Simulation summary

NCC⁻ formation from gaseous C2N2 by electron-induced ion-pair dissociation with loss of N⁺, parent molecule: cyanogen by r²SCAN-D4//ωB97X-D3(BJ) (remark: not checked against measurements) -> 0 K thermochemical threshold energy 20.21 eV
Cl⁻ + SiCl(C2H4)⁺ (rearranged) ion-pair channel of gas-phase SiCl2(C2H4) under electron impact by PBE0-D3(BJ)//ωB97X-D3(BJ) (remark: not checked against measurements) -> 0 K thermochemical threshold energy 8.37 eV
gas-phase dissociative electron attachment e⁻ + HfBr(NMe2)2 → Hf(NMe2)2⁻ + Br by r²SCAN-D4//ωB97X-D3(BJ) (remark: not checked against measurements) -> 0 K thermochemical threshold energy 4.70 eV
gas-phase ion-pair formation e⁻ + AlMe(NiPr2) → Al(NiPr2)⁺ + CH3⁻ + e⁻ by PBE0-D3(BJ)//ωB97X-D3(BJ) (remark: not checked against measurements) -> 0 K thermochemical threshold energy 9.03 eV
NCO⁺ + SiCl2 + 2e⁻ fragmentation channel of gas-phase SiCl2(NCO) under electron impact by r²SCAN-D4//ωB97X-D3(BJ) (remark: not checked against measurements) -> 0 K thermochemical threshold energy 15.09 eV
SiH3⁺ + ZrCl3 + 2e⁻ fragmentation channel of gas-phase Zr(SiH3)Cl3 under electron impact by PBE0-D3(BJ)//ωB97X-D3(BJ) (remark: not checked against measurements) -> 0 K thermochemical threshold energy 10.54 eV
gas-phase ion-pair formation e⁻ + InH3(PMe3) → InH2(PMe3)⁺ + H⁻ + e⁻ by PBE0-D3(BJ)//ωB97X-D3(BJ) (remark: not checked against measurements) -> 0 K thermochemical threshold energy 7.64 eV
gas-phase dissociative electron attachment e⁻ + ZnEt(nPr) → ZnEt + nPr⁻ by PBE0-D3(BJ)//ωB97X-D3(BJ) (remark: not checked against measurements) -> 0 K thermochemical threshold energy 2.89 eV
gas-phase dissociative ionization e⁻ + SiMe3(dmae) → SiMe3⁺ + dmae + 2 e⁻, dmae: 2-dimethylaminoethoxo by B2GP-PLYP-D3(BJ)//ωB97X-D3(BJ) (remark: not checked against measurements) -> 0 K thermochemical threshold energy 11.26 eV
gas-phase negative ion formation via e⁻ + AlOF → AlO + F⁻ by ωB97M-V//ωB97X-D3(BJ) (remark: not checked against measurements) -> 0 K thermochemical threshold energy 2.54 eV
CN⁺ + C2F5 + 2e⁻ fragmentation channel of gas-phase C2F5CN under electron impact, parent molecule: pentafluoropropionitrile by CCSD(T)//ωB97X-D3(BJ) -> 0 K thermochemical threshold energy 18.72 eV
gas-phase dissociative ionization e⁻ + AlH2(vinyl) → AlH(vinyl) + H⁺ + 2 e⁻ by CCSD(T)//ωB97X-D3(BJ) (remark: not checked against measurements) -> 0 K thermochemical threshold energy 17.24 eV
formation of the TiH⁺/F⁻ ion pair in electron collisions with free TiHF molecules by PBE0-D3(BJ)//ωB97X-D3(BJ) (remark: not checked against measurements) -> 0 K thermochemical threshold energy 9.64 eV
gas-phase dissociative electron attachment e⁻ + SnH3Ph → SnH3 + Ph⁻ by CCSD(T)//ωB97X-D3(BJ) (remark: not checked against measurements) -> 0 K thermochemical threshold energy 2.25 eV
formation of the SnO⁺/I⁻ ion pair in electron collisions with free SnOI molecules by CCSD(T)//ωB97X-D3(BJ) (remark: not checked against measurements) -> 0 K thermochemical threshold energy 7.36 eV
gas-phase dissociative electron attachment e⁻ + i-C3F7 → CF3CCF3 + F⁻, parent molecule: heptafluoroisopropyl radical by PBE0-D3(BJ)//ωB97X-D3(BJ) (remark: not checked against measurements) -> 0 K thermochemical threshold energy 1.85 eV